Simulation summary

Nb6HgSn (space group Pm-3)
functional: PBEsol
remark: doubtful: the k-mesh, or the interpolation on it, may be too coarse
density of states N(E) averaged over approximately EF ± 0.2 eV: 1.540 states/eV per atom

PtSi (space group P6_3mc)
functional: PBEsol
density of states N(E) averaged over approximately EF ± 0.2 eV: 0.318 states/eV per atom
mean carrier speed at the Fermi energy: 9.364 10⁵ m/s
E − E(Pnma): 377.1 meV atom⁻¹

HfN (space group F-43m)
functional: revPBE
density of states N(E) averaged over approximately EF ± 0.2 eV: 0.312 states/eV per atom
mean carrier speed at the Fermi energy: 7.540 10⁵ m/s

Ag3Au (space group P4/mmm)
functional: PBE
density of states N(E) averaged over approximately EF ± 0.2 eV: 0.248 states/eV per atom

HfTiN2 (space group P-6m2)
functional: AM05
density of states N(E) averaged over approximately EF ± 0.2 eV: 0.283 states/eV per atom

V2TaNbC4 (space group C2/m)
functional: PBE
density of states N(E) averaged over approximately EF ± 0.2 eV: 0.423 states/eV per atom

Fe3Co2 (space group Fmmm), -1% biaxial strain in the (100) plane
functional: PBEsol
density of states N(E) averaged over approximately EF ± 0.2 eV: 1.201 states/eV per atom
spin polarization around the Fermi energy: -35.72 %
maximum local spin moment: 2.377 μB
strain energy per atom: 1.667 meV atom⁻¹
average in-plane normal stress (+ tensile, − compressive): -2.139 GPa

CrMnO4 (space group Cmmm), +1.6% uniaxial strain along [001]
functional: PBE
density of states N(E) averaged over approximately EF ± 0.2 eV: 0.291 states/eV per atom
spin polarization around the Fermi energy: -78.26 %
maximum local spin moment: 2.507 μB
strain energy per atom: 2.472 meV atom⁻¹
applied uniaxial stress (σ > 0 for tension): 5.550 GPa

rock-salt TiN (space group Fm-3m)
functional: LDA
density of states N(E) averaged over approximately EF ± 0.2 eV: 0.393 states/eV per atom
mean carrier speed at the Fermi energy: 7.452 10⁵ m/s

SrCuHfO4 (space group I4mm), at 2.5 GPa
functional: PBEsol
density of states N(E) averaged over approximately EF ± 0.2 eV: 0.093 states/eV per atom

Fe (space group Im-3m)
functional: PBE
density of states N(E) averaged over approximately EF ± 0.2 eV: 0.912 states/eV per atom
mean carrier speed at the Fermi energy: 4.393 10⁵ m/s
spin polarization around the Fermi energy: 41.12 %
maximum local spin moment: 2.080 μB
experimental value: ordered moment 2.2 μB (bcc, for Fe, 0 K, neutron diffraction)

Pd2Si (space group P63/mmc), at 1.5 GPa
functional: AM05
density of states N(E) averaged over approximately EF ± 0.2 eV: 0.446 states/eV per atom

Co3GaN (space group Pm-3m)
functional: LAK
density of states N(E) averaged over approximately EF ± 0.2 eV: 0.380 states/eV per atom
spin polarization around the Fermi energy: -11.19 %
maximum local spin moment: 1.333 μB

BiSn (space group Fm-3m), +2% uniaxial strain along [110], other dimensions held
functional: PBE+D3(BJ)
remark: doubtful: the k-mesh, or the interpolation on it, may be too coarse
density of states N(E) averaged over approximately EF ± 0.2 eV: 0.593 states/eV per atom
mean carrier speed at the Fermi energy: 12.65 10⁵ m/s

C15 HfZn2
functional: LDA
density of states N(E) averaged over approximately EF ± 0.2 eV: 1.150 states/eV per atom

Cd3Tl (space group R-3m)
functional: PBE
density of states N(E) averaged over approximately EF ± 0.2 eV: 0.342 states/eV per atom
GH: 4.00 GPa
Young's modulus (Voigt–Reuss–Hill average): 11.51 GPa
elastic constant C11: 33.13 GPa
elastic constant C12: 27.24 GPa
elastic constant C13: 30.16 GPa

RuNiGe2 (space group P2_1/m), -2.4% biaxial strain in the (001) plane
functional: PBEsol
density of states N(E) averaged over approximately EF ± 0.2 eV: 0.383 states/eV per atom
strain energy per atom: 13.61 meV atom⁻¹
average in-plane normal stress (+ tensile, − compressive): -6.452 GPa

CoAl4 (space group I4/m)
functional: revPBE
density of states N(E) averaged over approximately EF ± 0.2 eV: 0.459 states/eV per atom

Pb3Si (space group P3m1)
functional: LAK
density of states N(E) averaged over approximately EF ± 0.2 eV: 0.345 states/eV per atom

TaMoN2 (space group R-3m)
functional: r2SCAN
density of states N(E) averaged over approximately EF ± 0.2 eV: 0.645 states/eV per atom
mean carrier speed at the Fermi energy: 5.503 10⁵ m/s

In2Al2PAs3 (space group R3m), -2.4% biaxial strain in the (11-20) plane, other dimensions held
functional: BLYP
density of states N(E) averaged over approximately EF ± 0.2 eV: 0.422 states/eV per atom

TaSiCSn (space group Pmm2), -1% uniaxial strain along [001]
functional: r2SCAN
density of states N(E) averaged over approximately EF ± 0.2 eV: 0.592 states/eV per atom

TaPtSe4 (space group P2/m), at 1 GPa
functional: vdW-DF
density of states N(E) averaged over approximately EF ± 0.2 eV: 0.582 states/eV per atom

TiS (space group P-6m2), +2% uniaxial strain along [0001], other dimensions held
functional: PBE
remark: doubtful
density of states N(E) averaged over approximately EF ± 0.2 eV: 0.197 states/eV per atom

Pd
functional: revTPSS
density of states N(E) averaged over approximately EF ± 0.2 eV: 2.080 states/eV per atom
mean carrier speed at the Fermi energy: 2.949 10⁵ m/s

SnGeSe4 (space group P-3m1)
functional: LDA
density of states N(E) averaged over approximately EF ± 0.2 eV: 0.195 states/eV per atom

Zr2Fe4SnC (space group P4/mmm), on the lattice of Ti2Fe4SnC
functional: rSCAN
remark: doubtful
density of states N(E) averaged over approximately EF ± 0.2 eV: 0.157 states/eV per atom

TaWO4 (space group P-6m2)
functional: rVV10
density of states N(E) averaged over approximately EF ± 0.2 eV: 0.506 states/eV per atom

MnFe3PdNi3 (space group P4mm), +0.5% uniaxial strain along [110]
functional: PBE
density of states N(E) averaged over approximately EF ± 0.2 eV: 0.764 states/eV per atom
spin polarization around the Fermi energy: -53.01 %
maximum local spin moment: 3.483 μB
strain energy per atom: 0.115 meV atom⁻¹
applied uniaxial stress (σ > 0 for tension): 0.613 GPa

RuIrGeSi (space group P4mm), +1% biaxial strain in the (001) plane
functional: PBEsol
density of states N(E) averaged over approximately EF ± 0.2 eV: 0.543 states/eV per atom
mean carrier speed at the Fermi energy: 4.357 10⁵ m/s
strain energy per atom: 2.617 meV atom⁻¹
average in-plane normal stress (+ tensile, − compressive): 2.991 GPa

NbMo3C2N2 (space group P3m1), +3.6% biaxial strain in the (0001) plane
functional: PBE
density of states N(E) averaged over approximately EF ± 0.2 eV: 0.310 states/eV per atom
strain energy per atom: 52.20 meV atom⁻¹
average in-plane normal stress (+ tensile, − compressive): 20.63 GPa

RuPdNi2Si4 (space group Pm), +2.25% uniaxial strain along [010], other dimensions held
functional: PBE
density of states N(E) averaged over approximately EF ± 0.2 eV: 0.285 states/eV per atom